crystal; space group; case; functional; lowest optical phonon at the zone centre (negative if imaginary) [cm⁻¹]
Au3NbTa; Cmcm; -; r2SCAN meta-GGA; 56.12
ordered GeS0.25Se0.25Te0.5; R3m; -1.5% (0001) biaxial strain; r2SCAN meta-GGA; 39.65